First-principles data

crystal; space group; functional; screening parameter μ [Å⁻¹]
CsH (cesium hydride); Pm-3m; a fit to the RPA's screening (on r2SCAN's bands); 1.16
KAlTe2 (potassium aluminum telluride); C2/c; a fit to the RPA's screening (on r2SCAN's bands); 1.11